Computed values

| Formula | Symmetry | Case | Theory | Magnetization M [μB per atom] |
|---|---|---|---|---|
| NiCu | Pmmn, #59 | (001) biaxial strain, ε = +0.75% | PBEsol | 0.14 |
| MnCr₂VO₈ | C2/m, #12 | - | r2SCAN | 0.67 |